DFT results

NiRh7Pd2 (C2) (+0.8% biaxial strain in the (001) plane) was studied in hybrid DFT (HSE06), where its magnetization M equals 1.15 μ_B/atom.
Ni2MnZr2 (#71) was studied in DFT-PBEsol, where its magnetization M equals 0.46 μ_B/atom.